Formula, Case, Theory, Remark, Result
a-HfO2 with a surface OH coverage of 6.7 per nm², "reaction O-[C6H12BO2]* + Hf(NMe2)4 → O-Hf(NMe2)3* + [C6H12BO2]NMe2 (Hf(NMe2)4 = tetrakis(dimethylamido)hafnium) at a full inhibitor layer of pinacolborane (bound by HBpin + H* → BC6H12O2* + H2; 3.3 per nm²), less one molecule per cell,, in-plane cell area 1.19 nm², pressure of the gas 10 Pa", transition-state theory on HSE06-D3(BJ)//r2SCAN+rVV10, "not checked against measurements; from a constrained structure, not a true saddle; one patch of a glass that a learned potential made; the true top may be higher; with estimated vibrations", Arrhenius activation energy of the reaction from the adsorbed state (250 °C) 1.58 eV; log10 of the rate constant of the reaction from the adsorbed state in s⁻¹ (250 °C) -7.7; log10 of the reverse rate constant in s⁻¹ (250 °C) 10.0; log10 of the reaction probability per collision (250 °C) -18.4
"methylated amorphous SiO2 (a model of SiOCH), with 2.8 Si-CH3 and 1.4 OH per nm²", "reaction O-[C3H9Si]* + Si(NCO)4 → O-Si(NCO)3* + [C3H9Si]NCO at a full inhibitor layer of (dimethylamino)trimethylsilane (bound by SiMe3(NMe2) + H* → SiC3H9* + C2H7N; 0.7 per nm²), 1.45 nm² cell, gas at 10 Pa", transition-state theory on optB88-vdW//r2SCAN+rVV10, not checked against measurements; one patch of a glass that a learned potential made; the slab may have a lower form; with estimated vibrations, log10 of the rate constant of the reaction from the adsorbed state in s⁻¹ (250 °C) -11.9
bare Ru(0001) surface, "reaction [C4H9S]* + Hf(NO3)4 → NO3* + [C4H9S]Hf(NO3)3 at a full inhibitor layer of butanethiol (bound by BuSH → C4H9S* + ½ H2; 5.7 per nm²), less one molecule per cell,, in-plane cell area 1.57 nm², pressure of the gas 10 Pa", transition-state theory on rev-vdW-DF2//r2SCAN+rVV10, "not checked against measurements; from a constrained structure, not a true saddle; the adsorbed precursor is ionized, so this holds only at about one per cell; the top may be a constrained point on the way into the layer; with estimated vibrations", log10 of the rate constant of the reaction from the adsorbed state in s⁻¹ (250 °C) -0.2
"TiN (100), bare", "bis(ethylcyclopentadienyl)ruthenium adsorbed on a full inhibitor layer of imidazole (bound by imidazole → C3H3N2* + ½ H2; 3.9 per nm²), 1.78 nm² of surface per supercell", optB88-vdW//r2SCAN+rVV10, not checked against measurements, molecular adsorption energy (negative if bound) -1.13 eV
"W(110)-(2×1)-O (0.5 ML, threefold hollow sites)", "reaction MoCl5 → MoCl4* + Cl* at a full inhibitor layer of (dimethylamino)trimethylsilane (bound by SiMe3(NMe2) → SiC3H9* + C2H6N*; 1.2 per nm²), less one molecule per cell,, in-plane cell area 1.70 nm², pressure of the gas 10 Pa", transition-state theory on r2SCAN+rVV10, "not checked against measurements; from a constrained structure, not a true saddle; with estimated vibrations", log10 of the prefactor of the reaction from the adsorbed state in s⁻¹ (400 °C) 13.2; log10 of the rate constant of the reaction from the adsorbed state in s⁻¹ (400 °C) 9.2
bare Cu(111) surface, "reaction Ru(chd)(CO)3 → Ru(chd)(CO)2* + CO* (Ru(chd)(CO)3 = tricarbonyl(1,3-cyclohexadiene)ruthenium) at a full inhibitor layer of acetic acid (bound by AcOH → C2H3O2* + ½ H2; 6.7 per nm²), less one molecule per cell,, in-plane cell area 1.48 nm², pressure of the gas 10 Pa", transition-state theory on rev-vdW-DF2//r2SCAN+rVV10, not checked against measurements; an unconfirmed saddle; with estimated vibrations, "Arrhenius activation energy of the reaction from the adsorbed state (250 °C) 1.75 eV; log10 of the rate constant of the reaction from the adsorbed state in s⁻¹ (250 °C) -4.3; log10 of the reverse rate constant in s⁻¹ (250 °C) 5.5; log10 of the forward rate per site in s⁻¹, ignoring the reverse reaction (250 °C) -14.1"